DFT results

We ran HSE06 on r2SCAN geometries on an O atom (bonded to 1 In and 2 Ga; 2.94 Å from the defect) at an O vacancy holding one H (charge +1; as H on metal; the missing O was bonded to 1 Ga and 3 Zn; nearest metals Ga at 1.8 Å, Zn at 2.1 Å, Zn at 2.3 Å, Zn at 2.8 Å and Zn at 2.9 Å) in amorphous InGaZnO4 generated with a cooling rate of 270 K/ps (remark: such values missed their lab check; a learned potential made the glass) and found that its ¹⁷O quadrupole coupling C_Q (eQV_zz/h) is 5.24 MHz.